ordered Ta0.5Nb0.5MoSe4, two-dimensional structure; DFT (PBEsol) (remark: doubtful: it includes the strain energy of another functional's geometry); mixing enthalpy ΔH_mix with respect to NbMoSe4 and TaMoSe4 in the same 2D structure: -0.534 meV atom⁻¹